Computed values

alpha-TeO2 in P41212, interstitial Na
functional: DFT-HSE06
dNN(Na–O) at q = +1: 2.13 Å